First-principles data

When bcc W(100) with 8.1 N atoms per nm², deposited at random and annealed (mean of 2 samples, 161 Å² surface cell) is calculated with DFT-r2SCAN (remark: not checked against measurements; the bare face reconstructs in this cell), the k∥-conserving fraction of electron reflection is 0.36 and the share of reflected electrons that change band is 0.40.
When a C atom (bonded to 2 H, C and Zn) of intact adsorbed ZnEt2 on hydroxylated monoclinic HfO2(-111), with 2.3 terminal OH and 2.3 bridging OH per nm² (coverage 0.76 per nm²) is calculated with HSE06 ΔSCF on r²SCAN+rVV10 geometries (remark: not checked against measurements), the core-level C 1s binding-energy shift (relative to C bonded to 2 H, C and Zn in gaseous ZnEt2) is -1.09 eV.
When C on N's site next to a vacancy of N in β-Si3N4 (P63/m) (charge -1, spin 1/2, on the N site with 3 Si at a mean 1.73 Å and the N site with 3 Si at a mean 1.74 Å, about Cs symmetry, nucleus: N with 3 Si at 1.72 to 1.75 Å, 1.75 Å from the atom with the most spin, mean of 2 alike) is calculated with DFT-HSE06, the smallest-magnitude principal value of the ¹⁴N hyperfine tensor is 11.3 MHz, the intermediate-magnitude principal value of the ¹⁴N hyperfine tensor is 11.4 MHz, the ¹⁴N hyperfine A-tensor eigenvalue with the largest absolute value is 17.0 MHz and the part of the ¹⁴N hyperfine constant a$_{iso}$ due to core-electron spin polarization is -1.47 MHz.
We ran PBEsol + Boltzmann transport with a constant mean free path on LuGa$_{3}$ (No. 221) (structure optimized with r2SCAN) (remark: the same calculation in r2SCAN missed its lab check) and found that its weak-field ordinary Hall coefficient at 295 K is 0.189 ×10⁻¹⁰ m³/C.